ThCr2Si2-type Co₂SrP₂ (101), film thickness 10.6 Å / DFT (LDA) / DOS near EF (about ±0.2 eV) 0.670 states/eV per atom
NiPtGe₂ (010) (Pmn2₁, no. 31), film thickness 16.7 Å / PW91 / DOS near EF (about ±0.2 eV) 0.422 states/eV per atom
SnCdCu₂ (112̄0) (P6̄m2, no. 187), film thickness 8.4 Å / DFT-PBEsol / DOS near EF (about ±0.2 eV) 0.490 states/eV per atom
ZrTiSi2 (Pmn21), (100) surface, 7.5 Å film / PW91 / DOS near EF (about ±0.2 eV) 0.591 states/eV per atom
PdNi₂Sb₄ (001) (C2/m, no. 12), film thickness 10.6 Å / DFT-PBE / DOS near EF (about ±0.2 eV) 0.571 states/eV per atom
Mo₃W (100) (C2/m, no. 12), film thickness 8.9 Å / DFT-r2SCAN (remark: doubtful) / DOS near EF (about ±0.2 eV) 0.793 states/eV per atom
mackinawite (iron monosulfide), nanosheet, layer count 2 / rVV10 (remark: doubtful) / DOS near EF (about ±0.2 eV) 0.530 states/eV per atom
Au₄Mn (110) (I4/m, no. 87), film thickness 13.6 Å / DFT (LDA) / DOS near EF (about ±0.2 eV) 0.407 states/eV per atom / spin polarisation in the vicinity of the Fermi level -27.67 % / largest single-site spin moment (m_max) 3.931 μB
Ga₃Lu, (111) surface slab, thickness ≈ 10 Å, Al substituted for the outermost Ga / DFT-PBEsol (remark: doubtful) / DOS near EF (about ±0.2 eV) 0.420 states/eV per atom
MnFe2Co2 (Immm), (001) surface, 12.3 Å film / DFT-PBEsol (remark: doubtful) / DOS near EF (about ±0.2 eV) 1.400 states/eV per atom / spin polarisation in the vicinity of the Fermi level -31.01 % / largest single-site spin moment (m_max) 1.811 μB
hexagonal diamond elemental tin (0001) (P6₃/mmc, no. 194), 7.7 Å thick hydrogen-passivated film / DFT (LDA) / DOS near EF (about ±0.2 eV) 0.029 states/eV per atom
rocksalt hafnium(IV) carbide (001), film thickness 6.9 Å / DFT (LDA) / DOS near EF (about ±0.2 eV) 0.176 states/eV per atom
TaHfC₂ (110) (P4/mmm, no. 123), film thickness 6.8 Å / DFT-PBEsol / DOS near EF (about ±0.2 eV) 0.269 states/eV per atom
ZrSi2 (Cmcm) / DFT-PBE / DOS near EF (about ±0.2 eV) 0.218 states/eV per atom
4H-gold (0001) (P6₃/mmc, no. 194), film thickness 4.8 Å / PBEsol+SOC (remark: doubtful) / DOS near EF (about ±0.2 eV) 0.327 states/eV per atom
NiCoGeSi (Pmc2₁, no. 26) / revPBE / DOS near EF (about ±0.2 eV) 0.345 states/eV per atom
GeSe2 (P-3m1), sheet, 1 layer / DFT-PBE / DOS near EF (about ±0.2 eV) 0.303 states/eV per atom
W₂CSi (112̄0) (P6̄m2, no. 187), film thickness 5.9 Å / DFT-PBE / DOS near EF (about ±0.2 eV) 0.495 states/eV per atom
PtTiSe₃Te (Pm, no. 6) / r2SCAN+D3(BJ) / DOS near EF (about ±0.2 eV) 0.117 states/eV per atom
BiSnCuAu (P3m1, no. 156) / DFT-PBE / DOS near EF (about ±0.2 eV) 0.452 states/eV per atom
GaIn₅Pt₃ (I4̄m2, no. 119) / AM05 / DOS near EF (about ±0.2 eV) 0.420 states/eV per atom
MoWTaP₃ (112̄0) (P3m1, no. 156), film thickness 9.7 Å / DFT-PBEsol / DOS near EF (about ±0.2 eV) 0.674 states/eV per atom
cobalt metal, (001) surface slab, thickness ≈ 14 Å, Rh substituted for the outermost Co / LDA (VWN) / DOS near EF (about ±0.2 eV) 1.508 states/eV per atom / spin polarisation in the vicinity of the Fermi level -33.35 % / largest single-site spin moment (m_max) 1.619 μB
Al₂GaAs₃ (001) (Immm, no. 71), film thickness 16.8 Å / DFT-PBEsol / DOS near EF (about ±0.2 eV) 0.495 states/eV per atom